{"compound": "NbVO4", "space_group": "P-421m, no. 113", "system": "spins ferromagnetic", "method": "DFT (PBEsol)", "E_form [eV/atom]": -2.6}